Calculated properties

4H-SiC (P63mc), interstitial Pt, in its lowest form at each charge by HSE06 hybrid DFT (remark: not checked against measurements) => Ω_rel at q = 0 21.6 Å3, dE_f/dε for biaxial strain in the (001) plane, tension positive, q = 0 -693 meV/%, dE_f/dε for uniaxial stress ∥ [100] (ε > 0 in tension, q = 0, min. over orientations) -350 meV/%, strain derivative of the defect formation energy for uniaxial stress along [100] (tensile strain positive), charge state 0, maximum over defect orientations -196 meV/%
monoclinic HfO2 (P21/c), Tc on Hf's site, in its lowest form at each charge by HSE06 hybrid DFT (remark: not checked against measurements) => defect relaxation volume in charge state +1 at EF = E_VBM -6.0 Å3, V_rel (q = +1, EF = CBM) -5.9 Å3